Relaxed structures from a DFT study of W on Al's site in Al8SbAs7 (F-43m)

They can include metastable forms and reference structures, such as a clean host or a free molecule. Learned potentials proposed many of the starting structures, and made any amorphous part.

A periodic cell (Al31As28Sb4W, charge +3), relaxed in r2SCAN with forces of up to 0.12 eV/Å left:
64
Lattice="0 11.485 0 -11.485 0 0 0 0 11.485" pbc="T T T"
As -2.889 2.86 0.012
As -8.626 8.598 0.011
Sb -11.392 0.095 0.068
Al -4.323 1.422 1.434
Al -1.489 4.367 1.37
Al -10.064 7.163 1.434
Al -7.119 9.998 1.37
Al -4.243 7.243 1.49
W -9.932 1.55 1.583
Al -7.202 4.285 1.559
Al -1.521 9.966 1.555
As -2.888 0.01 2.871
As -5.721 2.872 2.869
As -0.048 2.859 2.854
As -2.885 5.736 2.872
As -8.615 5.766 2.87
As -11.477 8.598 2.87
As -5.75 8.601 2.873
As -8.626 11.437 2.855
Al -7.216 1.546 4.265
Al -9.941 4.27 4.265
Al -4.317 4.318 4.322
Al -7.168 7.169 4.322
Al -1.515 7.238 4.251
Al -4.248 9.971 4.251
Al -1.493 1.375 4.373
Al -10.112 9.993 4.373
As -2.885 2.873 5.744
As -5.744 5.742 5.744
Sb -0.026 5.723 5.723
As -8.613 8.601 5.744
Sb -5.763 11.461 5.723
As -8.621 2.865 5.754
As -2.876 8.61 5.751
As -0.009 11.477 5.759
Al -10.06 1.426 7.162
Al -4.261 1.485 7.227
Al -1.511 4.249 7.237
Al -7.173 4.313 7.161
Al -10.001 7.225 7.226
Al -4.316 7.171 7.168
Al -7.237 9.976 7.237
Al -1.444 10.042 7.174
As -8.619 0.016 8.601
As -11.47 2.867 8.601
As -5.756 2.873 8.606
As -8.613 5.731 8.605
As -2.868 5.759 8.608
As -5.728 8.619 8.608
As -0.013 8.623 8.619
As -2.863 11.474 8.619
Al -1.531 1.556 9.944
Al -9.93 9.956 9.945
Al -7.116 1.371 10.005
Al -4.242 4.25 9.953
Al -10.115 4.371 10.005
Al -7.236 7.244 9.953
Al -1.438 7.18 10.043
Al -4.306 10.049 10.043
As -8.658 2.829 11.476
Sb -5.754 5.732 11.458
As -0.009 5.76 11.48
As -2.854 8.633 11.467
As -5.726 11.477 11.479

A periodic cell (Al31As28Sb4W, charge +1, atomic moments summing to 1.7 μB), relaxed in r2SCAN with forces of up to 0.22 eV/Å left:
64
Lattice="0 11.485 0 -11.485 0 0 0 0 11.485" pbc="T T T"
As -2.89 2.87 0
As -8.616 8.597 0
Al -4.322 1.425 1.428
Al -1.471 4.336 1.397
Al -10.061 7.165 1.428
Al -7.15 10.015 1.398
Al -7.22 4.267 1.504
Al -4.247 7.239 1.485
Al -1.504 9.982 1.516
W -9.971 1.515 1.551
As -2.885 0.004 2.868
As -5.734 2.873 2.864
As -0.041 2.895 2.896
As -2.881 5.74 2.874
As -8.614 5.753 2.864
As -11.482 8.602 2.868
As -5.746 8.605 2.874
As -8.592 11.445 2.896
Al -1.504 7.235 4.249
Al -4.251 9.983 4.249
Al -1.476 1.403 4.343
Al -7.215 1.518 4.268
Al -9.968 4.271 4.268
Al -4.321 4.311 4.312
Al -7.175 7.165 4.311
Al -10.083 10.01 4.343
As -2.884 2.876 5.741
As -5.745 5.741 5.742
Sb -0.01 5.75 5.745
As -8.61 8.602 5.741
As -2.876 8.611 5.747
Sb -5.737 11.475 5.746
As -0.009 11.477 5.745
As -8.617 2.869 5.751
Al -10.061 1.426 7.165
Al -4.252 1.495 7.241
Al -7.176 4.311 7.17
Al -1.503 4.254 7.23
Al -9.991 7.234 7.242
Al -4.315 7.171 7.171
Al -7.233 9.983 7.23
Al -1.44 10.046 7.173
As -8.612 0.005 8.594
As -11.482 2.874 8.594
As -5.752 2.874 8.609
As -8.612 5.734 8.609
As -2.874 5.751 8.61
As -5.736 8.612 8.609
As -0.01 8.619 8.618
As -2.867 11.476 8.618
Al -7.156 1.403 10.023
Al -1.51 1.531 9.971
Al -10.084 4.33 10.023
Al -4.256 4.253 9.98
Al -7.233 7.23 9.98
Al -1.439 7.176 10.049
Al -9.955 9.976 9.971
Al -4.311 10.048 10.048
Sb -11.472 0.014 11.478
As -8.614 2.872 11.463
Sb -5.738 5.748 11.474
As -0.007 5.745 11.476
As -2.862 8.624 11.474
As -5.741 11.479 11.476

A periodic cell (Al31As28Sb4W, charge -1), relaxed in r2SCAN with forces of up to 0.32 eV/Å left:
64
Lattice="0 11.485 0 -11.485 0 0 0 0 11.485" pbc="T T T"
Sb -11.451 0.032 0.04
As -2.877 2.873 0.008
As -0.003 5.738 0.001
Sb -5.72 5.766 0.003
As -8.613 8.608 0.009
As -5.748 11.483 0
Al -4.32 1.43 1.437
Al -1.444 4.3 1.448
Al -10.056 7.165 1.437
Al -7.186 10.042 1.448
W -9.951 1.534 1.507
Al -7.211 4.274 1.503
Al -4.232 7.254 1.5
Al -1.484 10.002 1.493
As -8.607 0.017 2.886
As -2.874 0.01 2.876
As -11.47 2.879 2.886
As -5.732 2.877 2.884
As -8.608 5.752 2.883
As -2.87 5.752 2.878
As -11.475 8.612 2.875
As -5.734 8.616 2.879
Al -1.432 1.443 4.315
Al -7.232 1.493 4.272
Al -9.991 4.252 4.272
Al -4.307 4.315 4.316
Al -7.172 7.178 4.315
Al -1.484 7.236 4.258
Al -4.249 9.999 4.258
Al -10.042 10.053 4.314
As 0 0 5.748
As -2.86 2.889 5.741
As -5.739 5.748 5.75
As -8.597 8.626 5.741
As -2.865 8.619 5.75
Sb -5.721 0.011 5.766
As -8.607 2.877 5.763
Sb -11.474 5.764 5.765
Al -10.054 1.431 7.181
Al -4.226 1.507 7.242
Al -7.173 4.313 7.18
Al -1.481 4.256 7.242
Al -4.305 7.18 7.18
Al -9.979 7.259 7.242
Al -7.23 10.004 7.242
Al -1.429 10.058 7.182
As -8.61 0.007 8.618
As -2.866 0.001 8.62
As -11.478 2.875 8.619
As -5.729 2.882 8.609
As -8.602 5.757 8.609
As -2.865 5.752 8.62
As -5.733 8.62 8.62
As 0 8.62 8.618
Al -7.163 1.439 10.043
Al -1.489 1.488 10.011
Al -10.047 4.324 10.042
Al -4.245 4.253 10.001
Al -7.232 7.241 10.002
Al -9.997 9.994 10.009
Al -1.425 7.178 10.062
Al -4.308 10.061 10.062
As -8.579 2.908 11.466
As -2.856 8.629 11.477

A periodic cell (Al31As28Sb4W, charge -1, atomic moments summing to 1.5 μB), relaxed in r2SCAN with forces of up to 0.15 eV/Å left:
64
Lattice="0 11.485 0 -11.485 0 0 0 0 11.485" pbc="T T T"
As -2.877 2.867 0.009
Sb -5.734 5.752 0
As -8.62 8.61 0.009
Sb -11.422 0.066 0.07
Al -4.323 1.423 1.433
Al -1.431 4.294 1.438
Al -10.063 7.163 1.433
Al -7.191 10.054 1.437
W -9.852 1.63 1.459
Al -7.23 4.257 1.497
Al -4.241 7.245 1.488
Al -1.474 10.013 1.484
As -0.021 2.826 2.871
As -5.757 2.858 2.879
As -8.629 5.729 2.879
As -2.881 5.732 2.871
As -5.755 8.604 2.871
As -0.008 8.602 2.869
As -8.658 11.462 2.873
As -2.884 11.479 2.87
Al -1.502 7.223 4.25
Al -4.263 9.984 4.25
Al -1.457 1.43 4.316
Al -7.261 1.464 4.258
Al -10.024 4.225 4.258
Al -4.327 4.296 4.312
Al -7.19 7.159 4.312
Al -10.057 10.028 4.317
As -2.882 2.879 5.743
As -5.752 5.734 5.742
As -8.607 8.603 5.744
As -2.879 8.607 5.747
As -0.012 11.474 5.733
As -8.619 2.867 5.757
Sb -0.006 5.749 5.756
Sb -5.738 11.48 5.755
Al -10.068 1.418 7.168
Al -4.238 1.494 7.233
Al -1.505 4.246 7.237
Al -7.184 4.303 7.176
Al -9.992 7.249 7.234
Al -4.32 7.166 7.174
Al -7.24 9.982 7.237
Al -1.438 10.048 7.171
As -5.731 2.87 8.597
As -0.014 2.861 8.605
As -2.88 5.746 8.619
As -8.616 5.755 8.597
As -5.741 8.607 8.619
As -0.012 8.616 8.615
As -8.625 11.472 8.605
As -2.871 11.475 8.614
Al -7.157 1.405 10.006
Al -1.485 1.469 10.019
Al -4.255 4.241 9.998
Al -10.081 4.33 10.006
Al -7.245 7.232 9.999
Al -10.018 10.002 10.02
Al -1.438 7.174 10.056
Al -4.312 10.048 10.056
As -8.518 2.969 11.329
As -0.008 5.736 11.477
As -2.858 8.628 11.477
As -5.749 11.478 11.477

A periodic cell (Al31As28Sb4W, charge -3), relaxed in r2SCAN with forces of up to 0.22 eV/Å left:
64
Lattice="0 11.485 0 -11.485 0 0 0 0 11.485" pbc="T T T"
As -0.095 5.795 0.04
As -2.836 8.651 0.001
As -5.692 11.391 0.04
Sb -11.251 0.233 0.053
Sb -5.859 5.627 0.203
W -9.313 2.174 0.765
Al -4.301 1.426 1.439
Al -10.06 7.186 1.439
Al -1.369 10.117 1.405
Al -1.433 4.297 1.488
Al -4.25 7.236 1.485
Al -7.189 10.053 1.489
Al -7.542 3.944 1.829
As -8.644 0.193 2.643
As -11.293 2.843 2.643
As -2.816 0.022 2.85
As -2.875 5.761 2.898
As -5.724 8.611 2.898
As -11.464 8.671 2.851
As -5.664 2.836 2.966
As -8.65 5.823 2.965
Al -7.272 1.449 4.217
Al -1.305 1.519 4.18
Al -10.036 4.214 4.217
Al -1.467 7.266 4.238
Al -4.221 10.02 4.238
Al -9.966 10.181 4.18
Al -4.294 4.323 4.356
Al -7.163 7.192 4.356
As -11.469 0.017 5.68
As -8.61 2.876 5.744
As -2.824 2.864 5.699
As -2.878 8.609 5.745
As -8.623 8.661 5.699
As -5.774 5.712 5.787
Sb -0.006 5.745 5.753
Sb -5.742 11.481 5.754
Al -1.423 10.065 7.136
Al -10.062 1.423 7.161
Al -4.253 1.535 7.236
Al -1.546 4.267 7.244
Al -9.952 7.232 7.237
Al -4.333 7.153 7.19
Al -7.219 9.939 7.244
Al -7.206 4.28 7.288
As -0.106 2.813 8.562
As -0.045 8.588 8.581
As -8.673 11.38 8.562
As -2.898 11.443 8.582
As -5.826 2.733 8.678
As -8.753 5.66 8.679
As -2.948 5.714 8.665
As -5.773 8.537 8.664
Al -1.515 1.403 10.005
Al -4.389 4.198 10.031
Al -7.289 7.097 10.032
Al -1.48 7.172 10.04
Al -10.083 9.97 10.004
Al -4.315 10.006 10.039
Al -7.655 1.004 10.512
Al -10.479 3.835 10.508
As -7.998 3.486 10.854
As -2.878 2.87 11.479
As -8.616 8.609 11.48

A periodic cell (Al31As28Sb4W, charge -2, atomic moments summing to 2.2 μB), relaxed in r2SCAN with forces of up to 0.29 eV/Å left:
64
Lattice="0 11.485 0 -11.485 0 0 0 0 11.485" pbc="T T T"
As -11.483 5.745 0.001
As -2.853 8.635 0.013
Sb -11.281 0.207 0.162
Sb -5.896 5.587 0.167
Al -4.288 1.436 1.436
Al -1.473 4.318 1.426
Al -10.055 7.208 1.435
Al -4.292 7.2 1.449
Al -7.175 10.031 1.431
Al -1.415 10.076 1.456
W -9.61 1.903 1.791
Al -7.593 3.909 1.787
As -5.647 2.869 2.893
As -0.16 2.853 2.924
As -2.874 5.771 2.876
As -8.612 5.866 2.891
As -5.721 8.621 2.874
As -0.014 8.624 2.87
As -8.63 11.367 2.931
As -2.869 11.474 2.87
Al -9.773 3.999 3.98
Al -7.404 1.641 4.076
Al -4.286 4.322 4.322
Al -7.163 7.212 4.327
Al -1.456 7.211 4.276
Al -4.258 10.011 4.27
Al -1.504 1.417 4.365
Al -10.068 9.996 4.359
Sb -11.371 5.647 5.632
Sb -5.796 0.079 5.67
As -5.731 5.758 5.75
As -0.006 -0.001 5.754
As -8.586 2.888 5.818
As -2.887 2.892 5.774
As -8.6 8.607 5.774
As -2.856 8.617 5.753
Al -10.047 1.442 7.179
Al -4.254 1.481 7.229
Al -7.163 4.326 7.201
Al -1.472 4.306 7.198
Al -10.016 7.218 7.212
Al -4.299 7.187 7.192
Al -7.19 10.002 7.213
Al -1.431 10.053 7.201
As -2.844 0.008 8.647
As -5.707 2.889 8.598
As -0.016 2.89 8.582
As -8.6 5.783 8.598
As -2.873 5.756 8.632
As -11.476 8.637 8.64
As -5.731 8.607 8.64
As -8.6 11.471 8.582
Al -7.135 1.413 9.965
Al -1.421 1.49 10.044
Al -4.302 4.297 10.042
Al -10.075 4.355 9.969
Al -10 10.065 10.041
Al -7.194 7.183 10.05
Al -1.437 7.193 10.061
Al -4.296 10.05 10.064
As -8.558 2.927 11.215
As -5.744 0.009 11.483
As -2.877 2.878 11.465
As -8.61 8.618 11.469

A periodic cell (Al31As28Sb4W, charge -2, atomic moments summing to 3.2 μB), relaxed in r2SCAN with forces of up to 0.29 eV/Å left:
64
Lattice="0 11.485 0 -11.485 0 0 0 0 11.485" pbc="T T T"
As -2.846 8.641 0.005
Sb -5.828 5.654 0.105
Sb -11.285 0.202 0.19
Al -4.309 1.433 1.432
Al -1.486 4.346 1.436
Al -10.056 7.182 1.43
Al -7.152 10.021 1.444
Al -4.266 7.229 1.47
Al -1.419 10.067 1.465
Al -7.458 4.035 1.568
W -9.656 1.867 1.796
As -5.728 2.851 2.881
As -0.186 2.919 2.913
As -8.631 5.769 2.874
As -2.895 5.778 2.88
As -5.72 8.601 2.878
As -0.002 8.616 2.872
As -8.565 11.352 2.92
As -2.875 11.48 2.871
Al -9.965 4.137 4.138
Al -7.29 1.486 4.2
Al -1.479 1.439 4.333
Al -4.32 4.309 4.301
Al -7.178 7.17 4.303
Al -1.478 7.227 4.264
Al -10.04 10.024 4.325
Al -4.246 9.989 4.261
Sb -5.731 0.016 5.749
As -0.004 0 5.731
Sb -11.432 5.723 5.719
As -5.74 5.748 5.742
As -8.599 8.596 5.746
As -8.607 2.867 5.755
As -2.896 2.889 5.751
As -2.852 8.62 5.765
Al -10.053 1.433 7.169
Al -7.18 4.309 7.172
Al -1.501 4.278 7.213
Al -4.305 7.178 7.183
Al -9.993 7.259 7.241
Al -7.214 9.972 7.225
Al -1.417 10.066 7.197
Al -4.221 1.498 7.254
As -5.714 2.889 8.583
As -0.017 2.885 8.582
As -8.6 5.777 8.583
As -2.875 5.76 8.632
As -5.724 8.604 8.638
As -8.601 11.469 8.584
As -2.821 0.017 8.658
As -11.468 8.66 8.654
Al -7.139 1.426 9.977
Al -10.061 4.346 9.976
Al -4.288 4.276 10.016
Al -7.211 7.197 10.023
Al -1.409 1.494 10.072
Al -1.426 7.195 10.059
Al -9.993 10.075 10.07
Al -4.29 10.061 10.061
As -8.6 2.886 11.231
As -5.744 0 11.476
As -2.884 2.885 11.475
As -0.002 5.742 11.477
As -8.6 8.608 11.48

A periodic cell (Al31As28Sb4W, atomic moments summing to 2.3 μB), relaxed in r2SCAN with forces of up to 0.22 eV/Å left:
64
Lattice="0 11.485 0 -11.485 0 0 0 0 11.485" pbc="T T T"
Sb -11.449 0.037 0.039
As -2.882 2.866 0.002
As -8.62 8.604 0.001
Al -4.322 1.423 1.43
Al -1.444 4.303 1.429
Al -10.063 7.165 1.43
Al -7.183 10.042 1.429
W -9.88 1.607 1.494
Al -7.218 4.268 1.478
Al -4.242 7.244 1.488
Al -1.484 10.002 1.506
As -0.052 2.827 2.907
As -5.753 2.865 2.864
As -8.621 5.734 2.864
As -2.884 5.732 2.871
As -5.755 8.602 2.872
As -0.003 8.6 2.874
As -8.659 11.434 2.907
As -2.885 11.483 2.874
Al -1.507 7.228 4.248
Al -4.258 9.979 4.249
Al -1.475 1.409 4.349
Al -7.247 1.484 4.25
Al -10.002 4.239 4.25
Al -4.328 4.301 4.31
Al -7.186 7.158 4.31
Al -10.077 10.011 4.349
As -8.621 2.865 5.747
As -2.893 2.876 5.748
As -5.748 5.737 5.74
Sb -0.011 5.745 5.745
As -8.61 8.593 5.748
Sb -5.741 11.476 5.745
As -2.878 8.608 5.751
As -0.016 11.47 5.752
Al -10.064 1.422 7.167
Al -4.246 1.492 7.238
Al -1.506 4.249 7.231
Al -7.18 4.306 7.168
Al -9.995 7.24 7.237
Al -4.318 7.168 7.175
Al -7.236 9.98 7.231
Al -1.442 10.045 7.186
As -8.612 0.001 8.597
As -5.733 2.877 8.592
As 0 2.874 8.598
As -8.61 5.754 8.592
As -2.872 5.751 8.614
As -5.736 8.613 8.615
As -0.01 8.617 8.627
As -2.87 11.476 8.627
Al -7.143 1.416 10.002
Al -1.485 1.506 9.995
Al -4.251 4.248 9.986
Al -10.07 4.344 10.002
Al -7.237 7.234 9.987
Al -9.981 10.001 9.995
Al -1.439 7.172 10.062
Al -4.314 10.047 10.062
As -8.537 2.949 11.342
As -0.006 5.734 11.481
Sb -5.726 5.758 11.474
As -2.858 8.628 11.483
As -5.753 11.48 11.481

A periodic cell (Al31As28Sb4W, charge +3), relaxed in r2SCAN:
64
Lattice="0 11.485 0 -11.485 0 0 0 0 11.485" pbc="T T T"
Sb -11.471 0.012 0
As -2.862 8.621 0.002
Al -4.304 1.438 1.423
Al -1.414 4.305 1.418
Al -10.047 7.179 1.422
Al -7.178 10.072 1.419
Al -9.984 1.5 1.496
Al -7.239 4.246 1.482
Al -4.245 7.238 1.471
Al -1.473 10.01 1.479
As -2.876 5.737 2.836
As -5.747 8.607 2.835
As -2.847 0.003 2.867
As -5.74 2.874 2.866
As -0.003 2.876 2.865
As -8.61 5.745 2.865
As -11.48 8.636 2.868
As -8.609 11.481 2.865
Al -7.236 1.489 4.227
Al -9.994 4.248 4.227
Al -1.451 7.18 4.17
Al -4.306 10.034 4.169
Al -1.413 1.433 4.3
Al -4.246 4.265 4.258
Al -7.218 7.237 4.258
Al -10.051 10.071 4.301
As -8.61 2.873 5.736
As -2.873 2.851 5.731
Sb -11.483 5.755 5.749
As -5.726 5.757 5.732
As -8.633 8.61 5.73
As -0.006 11.479 5.734
Sb -5.73 0.001 5.751
As -2.955 8.53 5.855
Al -10.052 1.431 7.174
Al -4.244 1.494 7.236
Al -1.46 4.198 7.18
Al -7.218 4.266 7.231
W -4.349 7.132 7.187
Al -9.989 7.239 7.236
Al -7.284 10.021 7.181
Al -1.375 10.11 7.256
As -8.606 0.007 8.619
As -2.864 0.021 8.617
As -5.75 2.849 8.606
As -11.476 2.877 8.618
As -8.635 5.734 8.607
As -2.877 5.795 8.586
As -11.462 8.62 8.617
As -5.688 8.606 8.586
Al -1.472 1.5 10
Al -4.296 4.206 10.012
Al -7.278 7.189 10.012
Al -9.982 10.012 10
Al -7.181 1.433 10.065
Al -10.052 4.303 10.065
Al -1.377 7.242 10.095
Al -4.242 10.107 10.097
As -5.742 0.005 11.48
As -8.612 2.872 11.48
As -2.857 2.879 11.477
As -11.481 5.741 11.48
Sb -5.738 5.748 11.483
As -8.604 8.627 11.478

A periodic cell (Al31As28Sb4W, charge +1, atomic moments summing to 1.7 μB), relaxed in r2SCAN with forces of up to 0.13 eV/Å left:
64
Lattice="0 11.485 0 -11.485 0 0 0 0 11.485" pbc="T T T"
Sb -11.479 0.005 -0.001
As -2.861 2.87 0.001
Sb -5.742 5.744 0.002
As -8.614 8.623 0.002
Al -4.303 1.43 1.43
Al -1.424 4.308 1.425
Al -10.054 7.181 1.43
Al -7.176 10.06 1.425
Al -9.987 1.497 1.489
Al -7.237 4.247 1.486
Al -4.246 7.238 1.484
Al -1.483 10 1.489
As -8.611 -0.001 2.865
As -2.86 0.004 2.867
As -5.738 2.873 2.864
As 0 2.873 2.865
As -8.611 5.746 2.863
As -2.866 5.74 2.852
As -11.48 8.623 2.867
As -5.744 8.618 2.852
Al -7.235 1.495 4.241
Al -9.989 4.249 4.24
Al -1.474 7.212 4.223
Al -4.272 10.01 4.222
Al -1.422 1.429 4.3
Al -4.277 4.292 4.283
Al -7.192 7.207 4.283
Al -10.055 10.062 4.3
Sb -5.74 0.009 5.735
As 0.001 0 5.733
As -8.612 2.872 5.736
As -2.868 2.859 5.727
Sb -11.475 5.744 5.734
As -5.745 5.739 5.728
As -8.625 8.615 5.726
As -2.878 8.606 5.753
Al -10.052 1.431 7.164
Al -4.247 1.492 7.231
Al -1.469 4.223 7.197
Al -7.196 4.288 7.194
Al -9.991 7.237 7.231
W -4.317 7.167 7.19
Al -7.261 10.013 7.197
Al -1.409 10.075 7.199
As -8.613 0.009 8.613
As -2.862 0.01 8.61
As -11.474 2.871 8.613
As -5.746 2.863 8.608
As -8.621 5.738 8.608
As -2.855 5.739 8.616
As -11.474 8.622 8.61
As -5.744 8.629 8.617
Al -1.483 1.495 9.993
Al -4.271 4.223 10.01
Al -7.262 7.213 10.01
Al -9.988 10.001 9.993
Al -7.175 1.433 10.053
Al -10.051 4.309 10.053
Al -1.403 7.21 10.072
Al -4.274 10.081 10.072
As -5.743 0.005 11.482
As -8.611 2.873 11.474
As -11.48 5.741 11.482
As -2.863 8.62 11.483

A periodic cell (Al31As28Sb4W, charge -1), relaxed in r2SCAN with forces of up to 0.26 eV/Å left:
64
Lattice="0 11.485 0 -11.485 0 0 0 0 11.485" pbc="T T T"
As -5.745 0.005 0
As -11.478 5.739 -0.001
Al -4.312 1.441 1.414
Al -1.439 4.31 1.423
Al -10.043 7.171 1.414
Al -7.174 10.045 1.423
Al -9.993 1.491 1.484
Al -7.241 4.244 1.485
Al -4.254 7.23 1.487
Al -1.499 9.985 1.483
As -2.873 0.014 2.845
As -11.468 8.611 2.845
As -5.742 2.862 2.855
As -0.01 2.868 2.86
As -8.622 5.742 2.856
As -2.873 5.731 2.862
As -5.752 8.611 2.862
As -8.616 11.474 2.86
Al -7.234 1.484 4.24
Al -10 4.25 4.24
Al -1.485 7.237 4.222
Al -4.248 9.998 4.223
Al -1.438 1.424 4.3
Al -4.327 4.3 4.312
Al -7.183 7.157 4.313
Al -10.059 10.046 4.301
As -11.476 0.008 5.729
As -2.879 2.849 5.722
As -8.612 2.872 5.722
Sb -0.017 5.731 5.732
As -8.635 8.605 5.722
As -2.863 8.621 5.718
Sb -5.752 11.468 5.732
As -5.727 5.756 5.761
Al -10.046 1.437 7.157
Al -4.258 1.476 7.227
Al -1.513 4.224 7.231
Al -7.175 4.309 7.153
Al -10.009 7.226 7.227
W -4.299 7.188 7.168
Al -7.259 9.97 7.23
Al -1.426 10.058 7.16
As -8.624 0.008 8.601
As -11.475 2.859 8.601
As -5.753 2.859 8.603
As -8.625 5.731 8.603
As -2.888 5.751 8.594
As -5.733 8.597 8.595
As -0.009 8.614 8.608
As -2.87 11.475 8.607
Al -7.178 1.422 10.043
Al -1.496 1.488 9.979
Al -4.252 4.242 9.976
Al -10.061 4.306 10.043
Al -7.242 7.231 9.977
Al -9.997 9.988 9.979
Al -1.441 7.157 10.053
Al -4.326 10.043 10.053
As -8.616 2.867 11.467
As -2.867 2.874 11.472
Sb -5.748 5.734 11.479
As -8.61 8.617 11.471
As -2.873 8.612 11.476
Sb -0.004 11.481 11.48

A periodic cell (Al31As28Sb4W, charge -1, atomic moments summing to 1.6 μB), relaxed in r2SCAN with forces of up to 0.10 eV/Å left:
64
Lattice="0 11.485 0 -11.485 0 0 0 0 11.485" pbc="T T T"
As -5.741 0.002 0
As -2.865 2.876 0.001
As -11.482 5.743 0.001
Sb -5.747 5.737 0.001
As -8.607 8.619 0.001
Al -4.305 1.445 1.423
Al -1.438 4.312 1.433
Al -10.039 7.179 1.423
Al -7.172 10.047 1.432
Al -9.991 1.493 1.493
Al -7.234 4.249 1.501
Al -4.249 7.235 1.486
Al -1.495 9.989 1.488
As -2.863 0.025 2.848
As -11.459 8.621 2.848
As -5.736 2.869 2.874
As -0.006 2.874 2.866
As -8.614 5.748 2.874
As -2.871 5.741 2.871
As -5.741 8.614 2.871
As -8.611 11.478 2.865
Al -7.236 1.485 4.25
Al -1.459 7.235 4.217
Al -4.249 10.025 4.218
Al -1.431 1.433 4.309
Al -9.998 4.248 4.25
Al -4.318 4.316 4.323
Al -7.167 7.168 4.323
Al -10.051 10.053 4.309
As -11.467 0.017 5.736
As -8.626 2.858 5.728
As -2.873 2.862 5.727
Sb -0.011 5.733 5.745
As -8.622 8.611 5.726
As -2.777 8.707 5.66
Sb -5.752 11.473 5.746
As -5.753 5.732 5.802
W -4.237 7.245 7.085
Al -10.046 1.437 7.168
Al -4.255 1.49 7.232
Al -7.196 4.289 7.172
Al -9.993 7.229 7.232
Al -1.403 10.081 7.184
Al -1.517 4.24 7.258
Al -7.244 9.965 7.259
As -8.617 0.014 8.613
As -2.868 0.003 8.613
As -11.47 2.866 8.613
As -5.751 2.866 8.613
As -8.619 5.732 8.613
As -2.917 5.767 8.604
As -11.481 8.616 8.612
As -5.716 8.565 8.602
Al -1.493 1.498 9.99
Al -4.25 4.245 9.985
Al -7.239 7.235 9.984
Al -1.445 7.166 10.039
Al -9.985 9.991 9.99
Al -4.32 10.038 10.039
Al -7.175 1.43 10.055
Al -10.055 4.309 10.055
Sb 0.001 -0.001 11.482
As -8.612 2.872 11.482
As -2.869 8.615 11.472

A periodic cell (Al31As28Sb4W, charge -3), relaxed in r2SCAN with forces of up to 0.13 eV/Å left:
64
Lattice="0 11.485 0 -11.485 0 0 0 0 11.485" pbc="T T T"
As -11.478 5.73 0.007
As -5.739 11.479 0.008
Sb -0.001 11.472 0.001
Al -4.305 1.444 1.413
Al -1.437 4.294 1.443
Al -10.028 7.164 1.413
Al -7.177 10.034 1.441
Al -9.99 1.48 1.496
Al -7.229 4.243 1.495
Al -4.254 7.217 1.484
Al -1.499 9.972 1.503
As -2.877 0.018 2.847
As -11.452 8.594 2.847
As -5.735 2.854 2.862
As -0.008 2.851 2.875
As -8.617 5.737 2.864
As -2.881 5.707 2.867
As -5.764 8.591 2.867
As -8.62 11.461 2.875
Al -7.232 1.47 4.246
Al -10.001 4.24 4.248
Al -1.463 7.18 4.21
Al -4.29 10.008 4.21
Al -1.44 1.409 4.324
Al -10.062 10.031 4.325
Al -4.352 4.31 4.355
Al -7.159 7.119 4.355
As -2.703 8.768 5.572
As -8.6 2.871 5.715
As -2.863 2.86 5.737
As -8.61 8.608 5.737
As -11.466 0.006 5.758
Sb -0.013 5.708 5.758
As -5.673 5.797 5.837
Sb -5.763 11.459 5.755
W -4.126 7.346 6.992
Al -7.147 4.324 7.143
Al -10.029 1.443 7.165
Al -4.251 1.483 7.236
Al -9.988 7.22 7.235
Al -1.418 10.054 7.219
Al -1.54 4.25 7.3
Al -7.22 9.932 7.299
As -2.964 5.818 8.541
As -5.654 8.506 8.543
As -8.618 0.008 8.61
As -11.462 2.853 8.611
As -5.746 2.864 8.612
As -8.608 5.724 8.612
As -11.484 8.594 8.626
As -2.877 11.473 8.626
Al -4.208 4.258 9.949
Al -7.169 1.415 10.049
Al -1.497 1.485 9.985
Al -1.472 7.118 10.029
Al -7.216 7.264 9.95
Al -9.988 9.975 9.985
Al -4.354 10 10.028
Al -10.054 4.301 10.05
As -8.609 2.86 11.48
As -2.852 2.874 11.48
Sb -5.747 5.725 11.46
As -8.6 8.62 11.481
As -2.866 8.606 11.478

A periodic cell (Al31As28Sb4W, charge -3, atomic moments summing to 1.3 μB), relaxed in r2SCAN:
64
Lattice="0 11.485 0 -11.485 0 0 0 0 11.485" pbc="T T T"
As -5.736 0.019 0.008
As -2.856 2.872 0.004
As -11.465 5.747 0.008
As -8.612 8.628 0.004
Al -4.299 1.456 1.434
Al -1.437 4.303 1.435
Al -10.028 7.185 1.434
Al -7.181 10.047 1.435
Al -9.986 1.498 1.496
Al -7.244 4.24 1.501
Al -4.246 7.238 1.49
Al -1.511 9.973 1.503
As -2.865 0.032 2.85
As -5.735 2.871 2.869
As -0.006 2.869 2.869
As -8.613 5.749 2.869
As -2.872 5.727 2.857
As -11.452 8.619 2.85
As -5.757 8.612 2.857
As -8.615 11.478 2.869
Al -7.238 1.491 4.244
Al -9.993 4.246 4.244
Al -1.492 7.245 4.197
Al -4.238 9.992 4.197
Al -1.444 1.436 4.316
Al -4.343 4.33 4.333
Al -7.154 7.14 4.333
Al -10.048 10.04 4.316
As -2.793 8.691 5.646
As -11.477 0.007 5.75
As -8.608 2.876 5.726
As -2.878 2.872 5.723
Sb -0.023 5.738 5.742
As -8.612 8.605 5.722
Sb -5.747 11.461 5.741
As -5.694 5.79 5.813
W -4.207 7.277 7.136
Al -10.035 1.449 7.167
Al -4.245 1.494 7.238
Al -7.161 4.323 7.153
Al -9.989 7.239 7.238
Al -1.45 10.034 7.19
Al -1.544 4.241 7.272
Al -7.243 9.94 7.272
As -8.614 0.016 8.606
As -11.468 2.87 8.606
As -5.75 2.87 8.604
As -8.614 5.733 8.604
As -2.92 5.774 8.615
As -5.711 8.564 8.615
As -0.006 8.61 8.615
As -2.874 11.478 8.616
Al -7.179 1.437 10.044
Al -1.507 1.502 9.975
Al -4.226 4.234 9.973
Al -10.047 4.305 10.044
Al -1.458 7.154 10.043
Al -7.25 7.258 9.973
Al -9.982 9.977 9.974
Al -4.33 10.025 10.043
As -8.613 2.871 11.47
Sb -5.749 5.735 11.473
As -2.869 8.615 11.473
Sb -0.003 11.481 11.48
